First-principles data

| Compound | Space group | Functional | Theoretical lowest direct bandgap [eV] |
|---|---|---|---|
| beryllium dicarbide (BeC2) | P42/mnm | evGW@r2SCAN | 3.910 |